DFT results

r2SCAN+rVV10 predicts that MgAuGa [P-62m] has a highest plasma frequency of any direction of 6.45 eV and a difference between the highest and the lowest plasma frequency of 0.83 eV.
r2SCAN+D4 predicts that AsTe2 [P-3m1] has a highest plasma frequency of any direction of 9.95 eV, a resistivity times mean free path of 7.6 10⁻¹⁶ Ω m², a resistivity times mean free path, along the best axis of 6.8 10⁻¹⁶ Ω m² and a resistivity times mean free path, along the worst axis of 8.2 10⁻¹⁶ Ω m².
r2SCAN+rVV10 predicts that Sr3Ag8TiNb3O13 [P-1] has a highest plasma frequency of any direction of 3.97 eV, a plasma frequency along a of 3.83 eV, a plasma frequency along b of 3.84 eV, a root-mean-square Fermi velocity of 7.47 10⁵ m/s, a resistivity times mean free path of 45.6 10⁻¹⁶ Ω m² and a resistivity times mean free path, along the best axis of 27.4 10⁻¹⁶ Ω m².
r2SCAN+rVV10 predicts that LiIrIn2 [Fm-3m] has a highest plasma frequency of any direction of 7.18 eV.